DFT results

| formula | symmetry | method | energy above the ground-state hull [meV per atom] | cohesive energy E_c [eV atom⁻¹] | theoretical density [g/cm³] |
|---|---|---|---|---|---|
| C24H28Ni2 | P-1 | r²SCAN+rVV10 | 170 | 4.82 | 1.56 |